First-principles data

1. near-interface N_O in an a-HfO$_2$/a-InGaZn$_4$O$_7$ stack, distance to interface 2 = 1.7 Å, in a-HfO$_2$, Hf coordination number 3: HISS (remark: one site in one model; a metastable level in HSE06; the same calculation in HSE06 missed its lab check) ε(+1/0) − E$_{VBM}$, a-InGaZn$_4$O$_7$ 2.96 eV